First-principles data

formula & symmetry & case & theory & energy per unit area to pull the two halves far apart without relaxation [J m-2] \\
\hline
cubic cobalt disilicide (CoSi$_{2}$) & Fm$\bar{3}$m & decohesion at a (111) layer of niobium atoms substituting for cobalt, fluorite-type structure, 2.05 Nb per nm² or 1 per 4 primitive cells of the plane, neutral cell, cut between atomic planes 1.53 Å apart, with Si outermost on both sides & r²SCAN & 3.313 \\